Simulation summary

hybrid DFT (HSE06) gives Ir on Si's site in 4H-SiC (P63mc) (on the 2b site with 4 C neighbours at a mean 1.89 Å) a shortest Ir–C bond length, q = +1 of 1.96 angstrom, an Ir off-site displacement, q = +1 of 0.02 angstrom, a shortest Ir–C bond length, q = 0 of 1.99 angstrom, an Ir off-site displacement, q = 0 of 0.03 angstrom, a shortest Ir–C bond length, q = -1 of 2.01 angstrom and an Ir off-site displacement, q = -1 of 0.02 angstrom.